Simulation summary

We ran HSE12 on the (11-20) face of Ba6NiCu [P-31c] (7.6 Å thick film) (remark: doubtful: it includes the strain energy of another functional's geometry) and found that its specific surface energy is 0.40 J/m^2.

We ran DFT-HSE06 on Au substituting for Hg (Au_Hg) in Hg2ZnS3 [C2] (1/8 substitution) and found that its calculated largest eigenvalue gap in the neighborhood of the Fermi level is 1.477 eV and its calculated HOMO-LUMO gap is 0.000 eV.

We ran r²SCAN+D3(BJ) on Se substituting for I in ICl [Cmcm] (1 in 16) and found that its calculated largest eigenvalue gap in the neighborhood of the Fermi level is 0.780 eV and its calculated HOMO-LUMO gap is 0.780 eV.

When PtCuAg4 [C2/m] is calculated with DFT-PBEsol, the average volume per atom is 15.5 Å^3/atom.

We ran DFT-PBEsol on ZrTi2V2N5 [I4/mmm] (remark: without LO-TO splitting) and found that its ω_max(Γ) is 665 cm-1.

When the (110) face of Ru2AuAl3 [P4/mmm] (10.9 Å thick film) is calculated with DFT-PBEsol, the specific surface energy is 1.92 J/m^2.

We ran DFT (LDA) on the (0001) face of CuSe2 [P6_3/mmc] (9.7 Å thick film) and found that its work function Φ is 6.26 eV.

We ran DFT-r2SCAN on a film, in (110) orientation, of EuIn4 (t ≈ 9 Å, outermost In atoms replaced with Mg) and found that its spin polarization near E_F is 22.34 % and its largest local spin magnetic moment μ_spin is 6.990 μ_B.

When MgSn3Zn4O8 [Pm] is calculated with HSE06+D3(BJ), the calculated largest eigenvalue gap in the neighborhood of the Fermi level is 2.677 eV and the calculated HOMO-LUMO gap is 2.677 eV.

We ran DFT-HSE06 on the (010) face of P4N6O [Pnnm] (10.3 Å thick film) and found that its ⟨d_NN⟩ is 1.559 angstrom, its slab thickness between the outermost nuclei is 8.839 angstrom and its minimum atomic pair distance r_min is 1.512 angstrom.

When AgAuNi6In2 [Cm] is calculated with DFT (LDA), the formation energy from the elements is 0.06 eV atom⁻¹.

We ran DFT-PBEsol on a neutral Xe interstitial in SrAg2Al3 [P6/mmm] (36-atom cell) and found that its near-Fermi-level density of states (DOS, window half-width ≈ 0.4 eV) is 0.300 states/eV per atom.